{"formula": "Ni2Mo3O8", "sg": "P63mc", "xc": "GGA-PBEsol", "formation energy from the elements [eV per atom]": -1.59}